Calculated properties

DD-PBE0 on HSE06 geometries predicts that Ge on Si's site next to Zn on Si's site in diamond cubic Si (space group Fd-3m) (charge -1, spin 1/2, about Cs symmetry, nucleus: Si with 4 Si at 2.35 to 2.36 Å, 3.81 Å from the atom with the most spin) (remark: sensitive to the k-mesh; the isotropic part lacks core polarization) has an isotropic hyperfine constant a(²⁹Si) of -13.9 MHz and an axial spin-dipolar term b of the ²⁹Si A-tensor (A∥ = a_iso + 2b) of -4.38 MHz.